Within r²SCAN+rVV10, the reaction Hf-O + HCl → Hf-Cl + H-O of one molecule with one Hf-O bond in a-HfSiO4 (single site chosen for low TS energy, bond length: 2 Å, attacked Hf coordination: 6 O, leaving O coordination: 1 Si + 1 Hf, bond angle at that O: 164°) (remark: this method missed its lab check on reaction energies; a learned potential made the glass; other bonds change too; the search is unsure in glasses with a metal; the molecule falls apart with no barrier; the attacked bond doesn't fully break) is found to have a reaction energy relative to the gas-phase molecule and the pristine glass (negative = exothermic) of -1.00 eV.
Within ωB97M-V//r²SCAN+rVV10, the etch step HBr(g) → Br (on 2 Sr) + H (on 1 O) (HBr splitting its H-Br bond, starting over Sr and O) on bare tetragonal SrTiO3(001), SrO-ended (1.21 nm² cell) (remark: not checked against measurements) is found to have a product energy with respect to the separated reactants of -2.90 eV.
The reaction O-H* + benzaldehyde → O-(benzaldehyde·H)* on methylated a-SiO2 (SiOCH model) with 2.8 Si-CH3 and 1.4 OH per nm² (surface cell area 1.45 nm²) was studied in HSE06-D3(BJ)//r²SCAN+rVV10 (remark: not checked against measurements; one patch of a glass that a learned potential made; the slab may have a lower form), where its energy of the adsorbed products relative to the separated reactants equals -0.72 eV.
MoCl4(a) + AlH3(a) → AlH3Cl(a) + MoCl3(a) on a Mo(110) surface was studied in r²SCAN+rVV10//rev-vdW-DF2 (remark: this method puts whole depositions too far uphill; a bond is so stretched that an adsorbate may be little more than its pieces), where its surface reaction energy ΔE, each adsorbate in its own cell equals 0.74 eV.
*Al(CH3)Cl → *Al(CH3) + *Cl over Cu(111) was studied in r²SCAN+rVV10//rev-vdW-DF2 (remark: this method puts whole depositions too far uphill), where its surface reaction energy ΔE, each adsorbate in its own cell equals 0.07 eV.
The reaction Hf(NMe2)4 → C8H23HfN4* + H* (by C-H scission; Hf(NMe2)4 = tetrakis(dimethylamido)hafnium) at a full inhibitor layer of hexamethyldisilazane (bound by SiMe3(NHSiMe3) → Si2C6H18N* + ½ H2; 2.0 per nm²) on bare tungsten(110) (surface cell area 1.48 nm²) was studied in rev-vdW-DF2//r²SCAN+rVV10 (remark: not checked against measurements; a product has no bond to the surface, and might desorb; the inhibitors move aside, over an unknown barrier), where its energy of the adsorbed products relative to the separated reactants equals 0.23 eV.
Within optB88-vdW//rev-vdW-DF2, the reaction SiI3CH3* → SiI2CH3* + I* on Si-terminated TiSi(210) (axes b < c < a) (remark: not checked against measurements; an adsorbate has partly split) is found to have a surface reaction energy ΔE, each adsorbate in its own cell of -0.84 eV.
Within RPBE//rev-vdW-DF2, the reaction Al(Cp)* → Al* + (Cp)* on Al-terminated Al3Ti(110) (remark: this method puts whole depositions too far uphill) is found to have a surface reaction energy ΔE, each adsorbate in its own cell of 0.54 eV.
The reaction Ru(EtCp)2 → C14H17Ru* + H* (by C-H scission; Ru(EtCp)2 = bis(ethylcyclopentadienyl)ruthenium) at a full inhibitor layer of 1,2,4-triazole (bound by triazole → C2H3N3*; 3.8 per nm²) on bare ruthenium(0001) (surface cell area 1.57 nm²) was studied in r²SCAN+rVV10 (remark: not checked against measurements; the inhibitors move aside, over an unknown barrier), where its energy of the adsorbed products relative to the separated reactants equals -0.38 eV.
Within rev-vdW-DF2, the reaction Co(EtCp)* + H* → Co* + EtCpH* on Co(0001) (EtCpH: 1-ethylcyclopentadiene) (remark: this method puts whole depositions too far uphill) is found to have a surface reaction energy ΔE, each adsorbate in its own cell of 0.81 eV.
Within RPBE//r²SCAN+rVV10, the etch step F2(g) → F (on 1 Al) + F (on 1 O) (F2 breaking its F-F bond) on Al2O3(0001) (α phase, clean surface) (cell area 1.37 nm²) (remark: not checked against measurements) is found to have an energy of reaction (infinitely separated reactants to product) of -2.69 eV.
the reaction Rh(cyclo[CH2CHCHCHCHCH])(MeCp)* → Rh(MeCp)* + cyclo[CH2CHCHCHCHCH]* on Rh(211) was studied in r²SCAN+rVV10//rev-vdW-DF2 (remark: this method puts whole depositions too far uphill; a bond is so stretched that an adsorbate may be little more than its pieces; the slab's lower magnetic state isn't used), where its surface reaction energy ΔE, each adsorbate in its own cell equals -0.35 eV.
Within RPBE//rev-vdW-DF2, AlHF2* → AlF2* + H* on Al/Ni-terminated NiAl(110) (remark: this method puts whole depositions too far uphill) is found to have a surface reaction energy ΔE, each adsorbate in its own cell of -0.12 eV.
The reaction Ru(tmm)(CO)3 → Ru(tmm)(CO)2* + CO* (Ru(tmm)(CO)3 = tricarbonyl(trimethylenemethane)ruthenium) at a full inhibitor layer of methanethiol (bound by MeSH → CH3S* + ½ H2; 6.2 per nm²), less one molecule per cell, on bare TiN(100) (1.78 nm² cell) was studied in optB88-vdW//r²SCAN+rVV10 (remark: not checked against measurements; other bonds change too), where its energy of the adsorbed products relative to the separated reactants equals 0.64 eV.
The reaction O-H* + GeH4 → O-GeH3* + H2 on amorphous Si2N2O slab bearing NH2 (1.7 nm⁻²), OH (3.4 nm⁻²) and NH (3.4 nm⁻²) (surface cell area 1.18 nm²) was studied in r²SCAN+rVV10 (remark: not checked against measurements; its edge-sharing tetrahedra may be unusually reactive; one patch of a glass that a learned potential made; the slab has a lower form), where its energy of the adsorbed products relative to the separated reactants equals -0.21 eV, its overall energy change of reaction from isolated reactants to isolated products equals -0.15 eV and its ΔE_des (gaseous product) equals 0.06 eV.
Within ωB97M-V//r²SCAN+rVV10, the reaction O-H* + Hf(OtBu)4 → O-Hf(OtBu)3* + tBuOH (Hf(OtBu)4 = tetrakis(tert-butoxo)hafnium) on β-Si3N4(0001) surface with OH and NH densities of 6.0 and 6.0 nm⁻², respectively (surface cell area 1.50 nm²) (remark: not checked against measurements; the slab has a lower form) is found to have an energy of the adsorbed products relative to the separated reactants of -1.83 eV, an overall energy change of reaction from isolated reactants to isolated products of -1.02 eV and a ΔE_des (gaseous product) of 0.81 eV.